CuIr<sub>2</sub>Zr (P4/mmm, No. 123)
functional: HSE12s
bulk elastic modulus: 234 GPa

CsKSSe (P3m1, No. 156)
functional: hybrid DFT (HSE06)
calculated band-gap energy: 2.18 eV

CdCs<sub>2</sub>O<sub>2</sub> (I4/mmm, No. 139)
functional: DFT (PBEsol)
remark: doubtful
hole effective mass (harmonic mean over directions): 1.758 m_0

HgAt2 (P42/nmc)
functional: PET-MAD-S 1.6+D3(BJ) (machine-learned potential)
remark: without LO-TO splitting
highest phonon wavenumber at q = 0 (without LO–TO splitting): 113 1/cm